Calculated properties

3C polytype of SiC (F-43m) with zinc substituting for 6.25% of the carbon at a dopant density of 3.0×10²¹ cm⁻³, periodically repeated neutral dopants, lattice constants fixed at the undoped r2SCAN values, no SOC / TASK on r2SCAN geometries (remark: not checked against measurements; the valence band edge is ill-defined) / theoretical mean energy of the minority-spin Zn p level in the gap relative to the VBM 1.84 eV / theoretical minority-spin Zn p gap-level bottom above the VBM 1.51 eV / theoretical E_top of the minority-spin Zn p gap level − E_VBM 2.31 eV / occupation of the Zn p level in the gap, minority spin 51 % / Zn-projected weight of the minority-spin Zn p level within the bandgap 30 %